Computed values

Calculations on SnBa<sub>3</sub>S (space group Pnma) with HSEsol yield a calculated band gap of 1.1 eV. With r²SCANh, we obtain for Cs<sub>3</sub>AsTe<sub>4</sub> (space group Pnma) a calculated band gap of 1.3 eV. Calculations on GaCuSi<sub>2</sub>P<sub>4</sub> (space group I-42m) with DD-r²SCANH with spin-orbit coupling yield a calculated band gap of 1.1 eV. Calculations on SnZnP<sub>2</sub>O<sub>7</sub> (space group P-1) with HSE yield a calculated band gap of 5.0 eV. Calculations on Ga<sub>3</sub>La<sub>2</sub>NaGeAs<sub>4</sub>O<sub>2</sub> (space group P2<sub>1</sub>/m) with HSE yield a calculated band gap of 0.8 eV. With HSE, we obtain for TiAl<sub>2</sub>O<sub>5</sub> (space group Pnnm) a calculated band gap of 5.7 eV. With r²SCANh, we obtain for TiPbO<sub>3</sub> (space group R3m) a calculated band gap of 3.4 eV. Calculations on CdNd<sub>2</sub>Te<sub>4</sub> (space group Fd-3m) with HSE (remark: 4f levels left out) yield a calculated band gap of 0.5 eV. With vdW-DF3-opt2, we obtain for Pt<sub>5</sub>TeSe<sub>3</sub> (space group P3m1) a calculated band gap of 0.0 eV. With HSE, we obtain for AgLiTe<sub>6</sub> (space group P1) a calculated band gap of 0.3 eV. Calculations on SnSe (space group P21/m) with HSE yield a calculated band gap of 0.7 eV. As measured, SnSe (orthorhombic distorted rock salt) has a band gap of 0.9 eV (300 K, indirect). Calculations on Ga<sub>2</sub>ZnKP<sub>3</sub> (space group Ama2) with HSE yield a calculated band gap of 0.8 eV. Calculations on MgSr<sub>2</sub>C<sub>6</sub>O<sub>6</sub>N<sub>6</sub> (space group R-3) with HSE yield a calculated band gap of 5.8 eV. Calculations on GaAl3 (space group Pm-3m) with r²SCAN yield a calculated band gap of 0.0 eV. With HSE, we obtain for GaBiBa<sub>2</sub>O<sub>6</sub> (space group Fm-3m) a calculated band gap of 0.3 eV. With HSE, we obtain for CdRb<sub>2</sub>GeTe<sub>4</sub> (space group Fddd) a calculated band gap of 1.5 eV.